Computed values

We ran r2SCAN with semicore states on an O atom (bonded to 2 In and 2 Zn at 1.94 to 2.19 Å) in amorphous In-Zn mixed oxide with a molar In-to-Zn ratio of 5:1 (sample 1, generated by quenching, no defect introduced) (remark: such values missed their lab check; a learned potential made the glass) and found that its nuclear quadrupole coupling constant C_Q of ¹⁷O is -1.48 MHz.
We ran PBEsol on r2SCAN geometries on the midpoint of the slip by 1/6[11-2] on (111) in a random fcc Ag0.917Mg0.083 alloy (without segregation) (remark: not checked against measurements) and found that its generalized stacking-fault energy γ_GSF is 113 mJ/m².
We ran scalar-relativistic r2SCAN on the B–As pair (neutral atoms, isolated) (lowest-energy spin-unrestricted solution found) (remark: spin-contaminated, so the true ground state's may differ) and found that its net number of unpaired electrons at 0.1 Å is 0.00.
We ran RPBE on the Zn–vacancy pair moving on the Ru sublattice in ruthenium (path: the lowest for long-range travel) and found that its migration barrier Em is 2.00 eV.
When InP (F-43m) with S on 1.56% of the P sites (3.1×10²⁰ cm⁻³) (periodic array of neutral dopants, at the undoped r2SCAN+rVV10 lattice, no spin-orbit coupling) is calculated with r2SCAN meta-GGA (remark: not checked against measurements), the n/ND is 1.
When the gas-phase ligand exchange SiBr4 + AlCl3 → SiBr3Cl + AlBrCl2 is calculated with CCSD(T)//ωB97X-D3(BJ) (remark: not checked against measurements), the enthalpy change from reactants to products at 298 K is -4.0 kJ mol⁻¹.
We ran ωB97X-D3(BJ) on the gas-phase reaction Si(CH3)3(OCH3) + B(OH)(OSiH3)2 → Si(CH3)3(OB(OSiH3)2) + CH3OH (second reactant: a molecular model of boron's hydroxyl; surface modeled: silica) and found that its activation entropy at 298 K and 1 bar relative to the separated reactants on the singlet surface is -199.8 J/(mol K) and its zero-point energy correction to the activation enthalpy from separated reactants (singlet pathway) is 3.0 kJ mol⁻¹.
We ran r2SCAN+rVV10 on the reaction O-H* + Hf(NMe2)4 → O-Hf(NMe2)3* + HNMe2 (Hf(NMe2)4 = tetrakis(dimethylamido)hafnium) at a full inhibitor layer of trimethoxy(propyl)silane (bound by Si(nPr)(OMe)3 + H* → SiC5H13O2* + CH4O; 1.8 per nm²) on TiN(111) with θ(O) = 1 at the next N sites and θ(H) = 1/3 on top of the O (1.62 nm² of surface per supercell) (remark: not checked against measurements; a surface atom is drawn up, over an unknown barrier) and found that its reaction energy with the products still adsorbed, referenced to the separated reactants is 0.78 eV.